DFT results

| formula | case | functional | remark | result |
|---|---|---|---|---|
| the reaction AlH(CH3)2* → Al(CH3)2* + H* on Al-terminated θ-CuAl2(001) precovered with 15.7 Al per nm² | 1.46 nm² cell | rev-vdW-DF2 | this method missed its lab check on clean surfaces' barriers; the surface itself rearranges | activation barrier from the adsorbed reactant 0.34 eV; reverse activation barrier from the separately adsorbed products 0.16 eV; energy of the transition state relative to the gas-phase reactant -1.05 eV; energy of the transition state less that on the clean surface, both relative to the gas 0.04 eV |
| *SiI2N(CH3)2 → *SiIN(CH3)2 + *I on C54-TiSi2(111) (Si-terminated) | - | RPBE//rev-vdW-DF2 | - | activation barrier from the adsorbed reactant 0.31 eV |